Simulation summary

TaTiSi2 (P-6m2), (010)-oriented surface, 5.8 Å thick film; DFT (PBEsol); density of states within about 0.2 eV of the Fermi energy 0.776 states/eV per atom
Ni (Fm-3m), (001) surface, 6.9 Å film; EAM (force field); surface formation energy 1.57 J/m2 [experiment: Ni (Fm-3m): mean surface energy 2.28 J/m² (solid-vapor surface)]